Calculated properties

With transition-state theory on HSE06-D3(BJ)//r2SCAN+rVV10 with a CCSD(T) cluster correction, we obtain for the reaction CH3* + H* → CH4(g) (recombinative desorption) at two bonded surface atoms (Si-CH3 and Si-H) on otherwise H-terminated Si(110) (1.25 nm² supercell) (remark: r2SCAN+rVV10 missed its lab check on barriers) a log10[k(400 °C)/s⁻¹], starting from the first state of the path of -10.5, a log10[k(600 °C)/s⁻¹], starting from the first state of the path of -5.0, a log10[k(800 °C)/s⁻¹], starting from the first state of the path of -1.6 and a log10[k(1000 °C)/s⁻¹], starting from the first state of the path of 0.8.